Task: estimate the r²SCAN result for a Ga atom (bonded to 5 O; 2.57 Å from the defect) at interstitial H (charge -1; as a hydroxyl; nearest metals Ga at 2.6 Å, Ga at 2.6 Å, Ga at 2.8 Å, Ga at 2.8 Å and In at 3.0 Å) in amorphous InGaO_x (In/Ga = 1/5) (remark: not checked against measurements; a learned potential made the glass; the structure isn't a minimum in HSE06; metals trap two of the electrons, and in HSE06 such forms are almost never as stable as charge +1; includes a lasting rearrangement of the glass; without the cell's charged background, about 0.2 eV higher per unit of positive charge; with the core hole its sign may differ).
Answer: initial-state Ga 1s binding-energy shift (relative to its element's mean in the defect-free film) -0.08 eV and initial-state Ga 1s binding-energy shift (relative to the same atom without the defect) 0.43 eV

Q: What does r²SCAN give for a Ga atom (with a share of the trapped electrons; neighbours O at 1.83, 1.87 and 1.92 Å; nearest metal Zn at 2.48 Å; 1.68 Å from the defect) at an O vacancy (charge 0; the missing O was bonded to 1 Ga and 2 Zn; nearest metals Zn at 1.4 Å, Ga at 1.7 Å, Zn at 1.9 Å, Ga at 3.1 Å and Ga at 3.4 Å) in amorphous GaZnO_x (Ga/Zn = 1/1) (remark: not checked against measurements; a learned potential made the glass; with the core hole its sign may differ)?
A: The initial-state Ga 1s binding-energy shift (relative to its element's mean in the defect-free film) is 0.05 eV and the initial-state Ga 1s binding-energy shift (relative to the same atom without the defect) is 0.16 eV.